Within RPA@r2SCAN, RuPt4 in I4/m is found to have an enthalpy of formation of -0.02 eV/atom.
InTlRb2Te2 in Pm was studied in DFT-LDA, where its enthalpy of formation equals -0.60 eV/atom.